Calculated properties

Cl5 F1 Ge3 (space group Cm, monoclinic) | r2SCAN+rVV10 | mean Bader charge on germanium atoms 1.24 e | mean Bader charge on chlorine atoms -0.59 e | mean Bader charge on fluorine atoms -0.75 e